PBEsol run on K2Ca2PAs (space group No. 99), neutral Ca vacancy, 24 atoms/cell finished: computed widest band gap in the vicinity of the Fermi level = 1.200 eV, computed highest occupied to lowest unoccupied eigenvalue gap = 0.000 eV
HSE06 run on KBa2O6I (space group R-3), Ca substituting for K, 1 in 4 finished: computed widest band gap in the vicinity of the Fermi level = 4.152 eV, computed highest occupied to lowest unoccupied eigenvalue gap = 0.000 eV